{"formula": "amorphous Ga-Zn oxide (Ga:Zn = 1:5)", "case": "Zn atom (bonded to 5 O; 2.86 Å from the defect) at interstitial H (charge +1; as a hydroxyl; nearest metals Ga at 2.5 Å, Zn at 2.6 Å, Zn at 2.9 Å, Zn at 2.9 Å and Zn at 3.0 Å)", "xc": "HSE06 on r2SCAN geometries", "remark": "such values missed their lab check; a learned potential made the glass; the sign means little, as η is near 1", "quadrupole coupling C_Q of ⁶⁷Zn [MHz]": -16.6}